Computed values

Calculations on a surface Hf atom (bonded to 5 F, and to F of the adsorbate; 0.1 Å above the adsorbate-free surface's top heavy atom) beside reacted F2 (split into 2 × F (on Hf)) on fluorinated (-111) facet of m-HfO2 (θ_F = 18.3 nm⁻²) (θ = 0.76 nm⁻²) with r2SCAN+rVV10 (remark: the surface is metastable, as it has a lower form; other products may be lower) yield a shortest Hf-F bond distance of 1.86 Å, a largest bond length d(Hf–F) of 2.31 Å and a Hf–F(ads) bond length of 1.89 Å.